First-principles data

With DFT-HSE06, we obtain for Mg on Ga's site in wurtzite GaN (space group P63mc) (charge 0, spin 1/2, about C1 symmetry, nucleus: Ga with 4 N at 1.94 to 1.95 Å, 4.85 Å from the atom with the most spin) (remark: may not be the lowest state of this charge; the cell is far too small for this state; the isotropic part lacks core polarization) a ⁶⁹Ga principal hyperfine coupling constant (smallest in magnitude) of -24.4 MHz, an intermediate-magnitude principal value of the ⁶⁹Ga hyperfine tensor of -26.6 MHz and a principal value of A(⁶⁹Ga) with the greatest magnitude of -27.5 MHz.